{"formula": "orthorhombic Fr₂CuVS₄", "sg": "Fddd", "xc": "r2SCAN+rVV10", "mean Bader basin volume (Fr) [Å³]": 41.7, "mean Bader basin volume (Cu) [Å³]": 13.4, "mean Bader basin volume (V) [Å³]": 9.6, "mean Bader basin volume (S) [Å³]": 32.3}
{"formula": "orthorhombic Zr₅Ir₂Bi₂", "sg": "Cmce", "xc": "r²SCAN", "mean Bader basin volume (Zr) [Å³]": 15.4, "mean Bader basin volume (Ir) [Å³]": 28.1, "mean Bader basin volume (Bi) [Å³]": 37.0}